Simulation summary

Within optB88-vdW//rev-vdW-DF2, N2H4 adsorbed on Mo(321) with a precoverage of 1.2 C6H6 nm⁻² (1.67 nm² cell) (remark: the same calculation in rev-vdW-DF2 missed its lab check on clean surfaces) is found to have an adsorbate binding energy (negative = attractive) of -1.74 eV.
Within rev-vdW-DF2, N2H4 adsorbed on Ru(0001) precovered with 5.9 O per nm² (1.02 nm² cell) is found to have a work function shift upon adsorption of -1.44 eV.
The Ag_i defect in ordered Hf0.5Zr0.5O2 (Cmmm) was studied in r²SCAN with HSE06 band edges (remark: a lower state may be missing; less sure for a partly filled d or f shell; the carriers may be the host's own; the host's gap may be too narrow), where its trap level Et − Ev (3+/2+) equals 1.15 eV, its trap depth Ec − Et (3+/2+) equals 4.15 eV, its trap level Et − Ev (2+/+) equals 1.63 eV, its trap depth Ec − Et (2+/+) equals 3.67 eV, its trap level Et − Ev (+/-) equals 4.46 eV and its trap depth Ec − Et (+/-) equals 0.84 eV.
Within r²SCAN + T-matrix and Boltzmann transport, the P_i defect in beta-Si3N4 (charge +2, 1 unpaired electron, no free-carrier scattering, 1e20 defects/cm³, averaged over directions) (remark: this method missed its lab check on dopants that give free carriers; the defect's scattering is probably a little low; leaves out scattering by the defect's spin or reorientation; this method makes the pure crystal's conductivity far too high; a defect's relative effect may be much too large) is found to have a drop in κ_lat at T = 300 K of 50 %.
Within ωB97M-V/SMD//B3LYP-D4, the aqueous cleavage of the Si-N bond of Si(OH)3-NHSiH3 (a cluster model of silicon nitride) by F⁻ (2 further explicit waters, etchant at 1 mol/L, an alternative to the lowest path found, associative path) (remark: this method missed its lab check; ωB97M-V's Si-N barriers are far below those from measured etch rates) is found to have a Δ‡G at 25 °C (greatest increase from the reactants or any preceding local minimum) of 55.9 kJ mol⁻¹.
Within HSE06 ΔSCF on r²SCAN geometries, an In atom (with a share of the trapped electrons; neighbours O at 2.10, 2.16, 2.16 and 2.58 Å; nearest metal In at 2.75 Å; 3.05 Å from the defect) at interstitial H (charge -1; as a hydroxyl; nearest metals In at 2.6 Å, In at 2.7 Å, In at 2.7 Å, In at 2.9 Å and In at 2.9 Å) in amorphous In2O3 (remark: not checked against measurements; a learned potential made the glass; metals trap two of the electrons, and in HSE06 such forms are almost never as stable as charge +1; includes a lasting rearrangement of the glass; without the cell's charged background, about 0.2 eV higher per unit of positive charge) is found to have a ΔEB(In 3d) with respect to the pristine-film In average of -0.41 eV.
Within PBEsol + Landauer transport, Co solute at the Σ9 (221)[1-10] STGB in fcc Ir (substituting for Ir, 4.51 solute atoms per nm²) (remark: the same calculation in r2SCAN missed its lab check on pure metals' clean boundaries; the functionals differ widely on the added resistance; what a magnetic solute adds depends strongly on the functional; may not be converged) is found to have a solute contribution to the specific grain boundary resistance of 0.131 fΩ m², an ASR (area-specific resistance) of 0.741 fΩ m², a mean electron reflection probability of 59.4 % and an area-normalized Landauer conductance of 0.8019 ×10¹⁵ S/m².
the reaction AlHCl2* → AlCl2* + H* on Al-terminated D023-ZrAl3(110) was studied in rev-vdW-DF2, where its breaking Al-H bond distance at the TS equals 3.12 Å, its imaginary frequency of the transition state (magnitude, rigid slab) equals 292 cm-1, its Q_ads^TS (Bader, net) equals -1.39 e and its zero-point energy correction to the forward activation energy equals -0.06 eV.